DFT results

Q: What does rev-vdW-DF2 give for single H atom on the Rh(111) surface bearing 2.5 MeC(NMe)2 per nm² (1.57 nm² cell, Me-amd: N,N'-dimethylacetamidinate)?
A: The nearest surface Rh distance from adsorbate H is 1.85 angstrom.